Calculated properties

- MgRh4Al3 in No. 65: BLYP (remark: doubtful: it includes the strain energy of another functional's geometry) formation energy per atom -0.99 eV per atom
- SnGe3O8 in No. 12, -1% uniaxial strain along [100]: DFT (r2SCAN) hole effective mass mh* harmonically averaged over directions 1.373 m_e, ΔE vs. the undeformed cell 0.669 meV atom⁻¹, stress along the uniaxial loading direction (positive for tension) -1.847 GPa
- Sn3GeO8 in No. 71, -2.4% biaxial strain in the (001) plane, other dimensions held: hybrid DFT (HSE06) onset energy of strong light absorption (abs. coeff. 10/μm) 5.755 eV, optical reflectivity at a wavelength of 589 nm 8.885 %, index of refraction at 589 nm 1.849, extinction coefficient κ (λ = 589 nm) 0.000, index of refraction at 193 nm 2.048, extinction coefficient κ (λ = 193 nm) 0.206
- CN2OS2 in No. 19: rev-vdW-DF2 V/N 17.2 Å³ per atom
- C4H12I4N2 in No. 2: HSE06+D3 CBM effective mass 1.40 m_e
- Co2TaAl in No. 123: RPA@r2SCAN formation energy per atom -0.30 eV per atom
- Ni3AgIn5 in No. 119, on the lattice of Au3AgIn5: DFT-PBEsol optical reflectivity at a wavelength of 589 nm 67.43 %, index of refraction at 589 nm 2.493, extinction coefficient κ (λ = 589 nm) 4.291, index of refraction at 193 nm 0.661, extinction coefficient κ (λ = 193 nm) 1.575
- KCd2Hg2As3 in No. 166: DFT (r2SCAN) V/N 27.0 Å³ per atom